Calculated properties

first transition state in the aqueous cleavage of the Si-C bond of SiF3-CH2SiH3 (a cluster model of SiC or SiCO) by two HF, 3 further explicit waters, etchant at 1 mol/L, its parts already together, associative path; at this point: Si-F forms and H transfer by ωB97M-V/SMD//B3LYP-D4 → Wiberg bond index of the Si–C bond to the leaving group 0.82, intrinsic atomic orbital (IAO) charge on the Si center 1.98 e, IAO-derived partial atomic charge on the C being displaced -1.14 e, Wiberg bond index (WBI) for the incipient Si–F bond 0.16
the third transition state in the aqueous oxidation of the Si-C bond of SiF3-CH2SiH3 (a cluster model of SiC or SiCO) by HO2⁻, 3 further explicit waters, etchant at 1 mol/L, multistep oxidation; at this point: C-O forms, Si-C breaks, O-O breaks and H transfer by ωB97M-V/SMD//B3LYP-D4 (remark: probably too high, as this functional overestimates saddles with a long O-O bond) → Wiberg bond index of the Si–C bond to the leaving group 0.51, intrinsic atomic orbital (IAO) charge on the Si center 1.88 e, IAO-derived partial atomic charge on the C being displaced -1.02 e
second transition state in the aqueous cleavage of the Si-C bond of SiF3-CH2NH2 (a cluster model of a low-k film, as made or after a plasma) by water, 3 further explicit waters, in pure water, associative path; at this point: Si-O forms by ωB97M-V/SMD//B3LYP-D4 → Wiberg bond index of the Si–C bond to the leaving group 0.68, intrinsic atomic orbital (IAO) charge on the Si center 1.88 e, IAO-derived partial atomic charge on the C being displaced -0.56 e, Wiberg bond index (WBI) for the incipient Si–O bond 0.17
second intermediate in the aqueous cleavage of the Si-C bond of SiF3-CH2Si(OH)3 (a cluster model of SiC or SiCO) by F⁻, 3 further explicit waters, etchant at 1 mol/L, associative path; at this point: adduct by ωB97M-V/SMD//B3LYP-D4 → Wiberg bond index of the Si–C bond to the leaving group 0.67, intrinsic atomic orbital (IAO) charge on the Si center 1.89 e, IAO-derived partial atomic charge on the C being displaced -1.18 e, Wiberg bond index of the newly formed Si–O bond 0.35
aqueous SiF3-CH=CH2, reactant, before attack at the bond written as a dash by ωB97M-V/SMD//B3LYP-D4 → Wiberg bond index of the Si–C bond to the leaving group 0.82, intrinsic atomic orbital (IAO) charge on the Si center 2.03 e, IAO-derived partial atomic charge on the C being displaced -0.67 e, HOMO energy level (E$_{HOMO}$) -10.800 eV, LUMO energy (may be a diffuse state) 0.924 eV
second intermediate in the aqueous cleavage of the Si-C bond of SiF3-C≡CH (a cluster model of a low-k film, as made or after a plasma) by water, 3 further explicit waters, in pure water, associative path; at this point: adduct by ωB97M-V/SMD//B3LYP-D4 → Wiberg bond index of the Si–C bond to the leaving group 0.71, intrinsic atomic orbital (IAO) charge on the Si center 1.93 e, IAO-derived partial atomic charge on the C being displaced -0.48 e, Wiberg bond index of the newly formed Si–O bond 0.67
first transition state in the aqueous oxidation of the Si-C bond of SiF3-CH2SiH3 (a cluster model of SiC or SiCO) by H2O2, 3 further explicit waters, etchant at 1 mol/L, multistep oxidation; at this point: Si-O forms and H transfer by ωB97M-V/SMD//B3LYP-D4 → Wiberg bond index of the Si–C bond to the leaving group 0.77, intrinsic atomic orbital (IAO) charge on the Si center 1.92 e, IAO-derived partial atomic charge on the C being displaced -1.14 e, Wiberg bond index (WBI) for the incipient Si–O bond 0.43
intermediate in the aqueous cleavage of the Si-C bond of Si(OH)F2-CH3 (a cluster model of a low-k organosilicate) by HF with H3O⁺, 3 further explicit waters, etchant at 1 mol/L, its parts already together, associative path; at this point: adduct by ωB97M-V/SMD//B3LYP-D4 → Wiberg bond index of the Si–C bond to the leaving group 0.79, intrinsic atomic orbital (IAO) charge on the Si center 1.92 e, IAO-derived partial atomic charge on the C being displaced -0.94 e